Computed values

the reaction NiH(tmeda)Cl* → Ni(tmeda)Cl* + H* on Ni(111), tmeda: tetramethylethylenediamine by RPBE//rev-vdW-DF2 -> activation energy from the adsorbed reactant 0.17 eV
bond-breaking step SiIOH* → OH* + SiI* on the Mo/Si-terminated (110) slab of tetragonal MoSi₂ by rev-vdW-DF2 (remark: this method missed its lab check) -> activation energy from the adsorbed reactant 0.95 eV